DFT results

Task: estimate the DFT (r2SCAN) result for LuO8ScV2 [I-4m2].
Answer: m_e* 1.13 m_e